Computed values

Q: What does ωB97X-D3(BJ) give for the oxidative addition Pt(CH3)2(CO)2(g) + Cl2(g) → Pt(CH3)2Cl2(CO)2(g)?
A: The Pt Hirshfeld charge (first reactant) is 0.27 e, the chlorine-chlorine internuclear separation in the reacting bond of the second reactant is 1.98 angstrom, the MBO of the reacting Cl–Cl bond in reactant 2 is 1.10 and the second reactant's Hirshfeld charge on the reaction-site chlorine atom is 0 e.